Computed values

With DFT-r2SCAN, we obtain for Cu2 Mg1 S4 Si1 in No. 121 an EFG V$_{zz}$ (Cu) of -0.83 ×10²¹ V/m², a η$_{Q}$(Cu) of 0.00, a modulus of the copper nuclear quadrupole coupling e²Qq/h of 4.40 MHz, a highest-frequency Cu NQR line of 2.20 MHz, an EFG V$_{zz}$ (Mg) of 1.36 ×10²¹ V/m² and a η$_{Q}$(Mg) of 0.00.

Calculations on O1 Sb1 Se2 Y1 in No. 129 with r²SCAN+rVV10 yield an EFG V$_{zz}$ (Y) of 8.58 ×10²¹ V/m², a η$_{Q}$(Y) of 0.00, an EFG V$_{zz}$ (Sb) of -12.3 ×10²¹ V/m², a η$_{Q}$(Sb) of 0.00, a modulus of the antimony nuclear quadrupole coupling e²Qq/h of 161 MHz and a highest-frequency Sb NQR line of 48.3 MHz.

Calculations on Hf3Zr in Imm2 with DFT-r2SCAN yield an EFG V$_{zz}$ (Zr) of 4.20 ×10²¹ V/m², a η$_{Q}$(Zr) of 0.05, a modulus of the zirconium nuclear quadrupole coupling e²Qq/h of 17.9 MHz and a highest-frequency Zr NQR line of 5.36 MHz.

Calculations on Au4 Ba3 Zn2 in No. 12 with DFT-r2SCAN yield an EFG V$_{zz}$ (Zn) of 7.98 ×10²¹ V/m², a η$_{Q}$(Zn) of 0.08, a modulus of the zinc nuclear quadrupole coupling e²Qq/h of 23.6 MHz and a highest-frequency Zn NQR line of 7.06 MHz.

Calculations on Cs1 Ho1 Te3 Zn1 in No. 63 with r²SCAN+rVV10 yield an EFG V$_{zz}$ (Cs) of 3.81 ×10²¹ V/m², a η$_{Q}$(Cs) of 0.37, a modulus of the cesium nuclear quadrupole coupling e²Qq/h of 0.316 MHz, a highest-frequency Cs NQR line of 0.067 MHz, an EFG V$_{zz}$ (Zn) of -2.66 ×10²¹ V/m² and a η$_{Q}$(Zn) of 0.56.

Calculations on Al1 Au2 Mg3 Y3 in No. 189 with DFT-r2SCAN yield an EFG V$_{zz}$ (Y) of 3.86 ×10²¹ V/m², a η$_{Q}$(Y) of 0.32, an EFG V$_{zz}$ (Mg) of 0.71 ×10²¹ V/m², a η$_{Q}$(Mg) of 0.14, a modulus of the magnesium nuclear quadrupole coupling e²Qq/h of 3.43 MHz and a highest-frequency Mg NQR line of 1.02 MHz.

With DFT-r2SCAN, we obtain for La2 Rh1 Zn2 in No. 12 an EFG V$_{zz}$ (Rh) of -16.2 ×10²¹ V/m² and a η$_{Q}$(Rh) of 0.31.

Calculations on Ag1 Na1 Rb2 Se2 in No. 72 with r²SCAN+rVV10 yield an EFG V$_{zz}$ (Rb) of 2.15 ×10²¹ V/m², a η$_{Q}$(Rb) of 0.59, a modulus of the rubidium nuclear quadrupole coupling e²Qq/h of 6.94 MHz, a highest-frequency Rb NQR line of 3.66 MHz, an EFG V$_{zz}$ (Na) of -0.36 ×10²¹ V/m² and a η$_{Q}$(Na) of 0.94.

Calculations on Mg1 Rh2 Si2 in No. 139 with DFT-r2SCAN yield an EFG V$_{zz}$ (Mg) of -0.73 ×10²¹ V/m², a η$_{Q}$(Mg) of 0.00, a modulus of the magnesium nuclear quadrupole coupling e²Qq/h of 3.53 MHz, a highest-frequency Mg NQR line of 1.06 MHz, an EFG V$_{zz}$ (Rh) of 1.11 ×10²¹ V/m² and a η$_{Q}$(Rh) of 0.00.

With r²SCAN+U, we obtain for MgCdCo2F8 in Cmmm an EFG V$_{zz}$ (Mg) of 0.33 ×10²¹ V/m², a η$_{Q}$(Mg) of 0.99, a modulus of the magnesium nuclear quadrupole coupling e²Qq/h of 1.60 MHz, a highest-frequency Mg NQR line of 0.425 MHz, an EFG V$_{zz}$ (Cd) of 7.39 ×10²¹ V/m² and a η$_{Q}$(Cd) of 0.07.

With DFT-r2SCAN, we obtain for Ga2 Pt2 Sr1 Zn1 in No. 164 an EFG V$_{zz}$ (Sr) of -3.88 ×10²¹ V/m², a η$_{Q}$(Sr) of 0.00, a modulus of the strontium nuclear quadrupole coupling e²Qq/h of 28.6 MHz, a highest-frequency Sr NQR line of 4.77 MHz, an EFG V$_{zz}$ (Zn) of 3.01 ×10²¹ V/m² and a η$_{Q}$(Zn) of 0.00.

With r²SCAN+U, we obtain for Co1 Ge1 O6 Ru1 in No. 163 an EFG V$_{zz}$ (Co) of 9.38 ×10²¹ V/m², a η$_{Q}$(Co) of 0.00, a modulus of the cobalt nuclear quadrupole coupling e²Qq/h of 95.3 MHz, a highest-frequency Co NQR line of 20.4 MHz, an EFG V$_{zz}$ (Ge) of 1.34 ×10²¹ V/m² and a η$_{Q}$(Ge) of 0.00.